First-principles data

RuO4 adsorbed on amorphous Si3N4 with 4.3 NH2 and 4.3 NH per nm², coverage 0.86 per nm², intact / r2SCAN+rVV10 (remark: a lower magnetic state wasn't used; one small patch, and a learned potential made the glass; the surface is metastable, as it has a lower form; a bond of the surface opens) / E_def(surface) 4.03 eV / adsorbate strain energy (distortion/interaction analysis) 3.30 eV / interaction energy (E_int) of the distorted fragments, adsorbate and surface -8.56 eV / non-local dispersion part of the adsorption energy -0.35 eV / ZPE change on adsorption 0.02 eV / maximum harmonic frequency of the adsorbate 954 cm-1
amorphous SiO2 with 4.1 OH/nm², reaction benzaldehyde → C7H6O* (in which the surface's O-Si bond parts), 1.45 nm² cell / HSE06-D3(BJ)//r2SCAN+rVV10 (remark: r2SCAN+rVV10 missed its lab check on barriers; one patch of a glass that a learned potential made; the slab has a lower form) / activation energy E_a referenced to the adsorbed state 2.19 eV / E_TS − E(separated reactants) 0.77 eV
gas-phase reaction Zr(iPr)(NMe2)3 → ZrH(NMe2)3 + propene / transition-state theory on PBE0-D3(BJ) (remark: not checked against measurements) / log10(k∞/s⁻¹) at 200 °C -1.6 / log10(k∞/s⁻¹) at 300 °C 0.9 / log10(k∞/s⁻¹) at 400 °C 2.7
ZrSiO4 (I4_1/amd), fluorine-on-oxygen substitution, in its lowest form at each charge / r²SCAN (remark: not checked against measurements) / lowest diagonal component of the elastic dipole tensor in its principal axes, for charge state +1 and a Fermi level at the valence band edge (positive if it swells the crystal) -1.1 eV / middle eigenvalue of the elastic dipole tensor, charge state +1, E_F at the valence band maximum (positive for lattice expansion) 1.0 eV / highest principal component of the elastic dipole tensor, P_max (charge state +1, Fermi level at the valence band maximum, positive for expansion of the host) 4.6 eV